r2SCAN meta-GGA predicts that tetragonal CdBeO2 (space group I-42d) has a u_rms,∥c(Cd, 298 K) of 0.108 Å, an rms displacement of Cd perpendicular to c at 298 K of 0.081 Å, a u_rms,∥c(Be, 298 K) of 0.081 Å, an rms displacement of Be perpendicular to c at 298 K of 0.074 Å, a u_rms,∥c(O, 298 K) of 0.087 Å and an rms displacement of O perpendicular to c at 298 K of 0.074 Å.
r2SCAN meta-GGA gives rhombohedral SrZnCr2O8 (space group R-3) a u_rms,∥c(Sr, 298 K) of 0.141 Å, an rms displacement of Sr perpendicular to c at 298 K of 0.123 Å, a u_rms,∥c(Zn, 298 K) of 0.107 Å, an rms displacement of Zn perpendicular to c at 298 K of 0.093 Å, a u_rms,∥c(Cr, 298 K) of 0.087 Å and an rms displacement of Cr perpendicular to c at 298 K of 0.082 Å.
r²SCAN+rVV10 gives orthorhombic Bi3InS6 (space group Cmc2_1) an rms displacement of S along the a axis at 298 K of 0.117 Å, a root-mean-square displacement of sulfur atoms along b at 298 K of 0.111 Å and a u_rms,∥c(S, 298 K) of 0.108 Å.
r²SCAN+rVV10 predicts that Mn2TaS6 (space group C2/m) has an rms displacement of Mn along the a axis at 298 K of 0.109 Å, a root-mean-square displacement of manganese atoms along b at 298 K of 0.088 Å, a u_rms,∥c(Mn, 298 K) of 0.129 Å, an rms displacement of Ta along the a axis at 298 K of 0.117 Å, a root-mean-square displacement of tantalum atoms along b at 298 K of 0.098 Å and a u_rms,∥c(Ta, 298 K) of 0.150 Å.